First-principles data

crystal & theory & remark & adsorption energy relative to the gas-phase atom after incorporation into or restructuring of the surface [eV] \\
\hline
Nb monomer on bare InAs(110) & r2SCAN+rVV10 & this method missed its lab check on metal adatoms; functionals disagree on its spin; one such structure, met by chance & -4.567 \\